Calculated properties

crystal, space group, case, functional, mean nearest-neighbour (NN) spacing [Å], average of the 4 shortest interatomic distances from the P site [Å]
In2Ga2AlP5, No. 119, using the In2Ga2AlAs5 cell parameters, r2SCAN, 2.504, 2.534